| formula | symmetry | case | theory | remark | highest phonon wavenumber at q = 0 (without LO–TO splitting) [cm⁻¹] | lab value |
|---|---|---|---|---|---|---|
| MgSc2GeO6 | P-6m2 | - | rigid-ion Morse (force field) | without LO-TO splitting | 840 | - |
| BaPtSi3 | I4mm | -1.5% (001) biaxial strain | PET-OMAD-S (machine-learned potential) | without LO-TO splitting | 342 | - |
| Ir8Mo | I4/mmm | - | GGA-PBEsol | without LO-TO splitting | 226 | - |
| Ba2Br2S | R-3m | - | rev-vdW-DF2 | without LO-TO splitting | 198 | - |
| BaLiSSe2Y | Cmcm | - | SevenNet-l3i5+D3(BJ) (machine-learned potential) | without LO-TO splitting | 377 | - |
| BaCaHSb | P63mc | - | MACE-MPA-0 (machine-learned potential) | without LO-TO splitting | 900 | - |
| NaPo2Y | R-3m | - | GGA-PBEsol | without LO-TO splitting | 172 | - |
| CsH3Sr | Pm-3m | - | LDA | without LO-TO splitting | 1130 | - |
| LiFeSe2 | P63mc | - | SevenNet-0 (machine-learned potential) | without LO-TO splitting | 299 | - |
| CuRuScSn | F-43m | - | GGA-PBEsol | without LO-TO splitting | 238 | - |
| Ag2BaF2PbTe2 | P4mm | - | PET-MAD-S 1.6 (machine-learned potential) | without LO-TO splitting | 246 | - |
| BaPdS2O | Cmcm | - | GGA-PBEsol | without LO-TO splitting | 522 | - |
| copper(I) tetrathiophosphate | I-42m | - | GGA-PBEsol | without LO-TO splitting | 458 | Cu3PS4 (Pmn21): highest zone-centre phonon = 539 cm⁻¹ (298 K, A' mode, IR and Raman) |
| Al3InPSb3 | Pmm2 | - | r²SCAN | without LO-TO splitting | 373 | - |
| Au3NiPt3Sn | Amm2 | - | SevenNet-l3i5 (machine-learned potential) | without LO-TO splitting | 161 | - |
| PdIn5 | P4/mmm | - | PET-OMat-S (machine-learned potential) | without LO-TO splitting | 145 | - |
| GeP4PbZn2 | I-4 | - | SevenNet-0 (machine-learned potential) | without LO-TO splitting | 311 | - |
| Ir2PdPt | P4/mmm | - | GGA-PBEsol | without LO-TO splitting | 208 | - |
| BaHgPbSr | F-43m | - | GGA-PBEsol | without LO-TO splitting | 98 | - |
| CsGe2H6K | Pm | - | PET-OMat-S (machine-learned potential) | without LO-TO splitting | 1714 | - |
| ordered MoS0.5Se1.5 | P3m1 | +3% (0001) biaxial strain | rev-vdW-DF2 | without LO-TO splitting | 410 | - |
| Si4Ti7 | R-3m | - | MACE-MPA-0 (machine-learned potential) | without LO-TO splitting | 399 | - |
| CoNi4Ag3 | P4mm | - | PET-OMat-S (machine-learned potential) | without LO-TO splitting | 253 | - |
| Co2NiAl | P4/mmm | - | MACE-MPA-0 (machine-learned potential) | without LO-TO splitting | 311 | - |